With HSE06, we obtain for hafnium-site arsenic in m-HfO2 (charge 0, spin 1/2, about C1 symmetry, nucleus: Hf with 7 O at 2.03 to 2.24 Å, 3.69 Å from the atom with the most spin) (remark: this charge is never the stable one; the isotropic part lacks core polarization) a ¹⁷⁷Hf A-tensor eigenvalue of smallest magnitude of 10.4 MHz, a ¹⁷⁷Hf A-tensor eigenvalue of intermediate magnitude of 10.7 MHz and a ¹⁷⁷Hf principal hyperfine coupling constant (largest in magnitude) of 15.2 MHz.